Calculated properties

- Cu(100) with 3.9 F/nm² on the terrace, etch step *CuF + *F → CuF2(g) (the Cu is an adatom, and takes F from the terrace), 1.01 nm² surface cell: r2SCAN+rVV10 Cu-F separation at the saddle point (bond formed in the reaction) 2.41 Å, interatomic Cu-F distance in the activated complex (bond cleaved by the reaction) 2.05 Å, ω_imag at the TS, lower bound on its absolute value 116 cm⁻¹